Crystal	Space group	Method	Elastic constant C44 [GPa]	Poisson's ratio (Hill average)	Longitudinal speed of sound in a polycrystal [km/s]	Transverse speed of sound in a polycrystal [km/s]	Elastic Debye temperature [K]
lutetium indium gallium oxide LuInGa₂O₆	P3̄m1	SevenNet-l3i5 (machine-learned potential)	94.56	0.309	6.049	3.181	461.8